compound & system & method & bond distance R(B–O) to the ligand [angstrom] & minimum B–OH bond distance [angstrom] & longest B–OH bond length [angstrom] \\
\hline
aqueous [B(HO2)(OH)2] complex & trigonal planar, singlet, ligand bound by 1 O, protonated at O; ligand, in any protonation state: peroxide & B3LYP-D4/C-PCM with no outer waters & 1.398 & 1.357 & 1.362 \\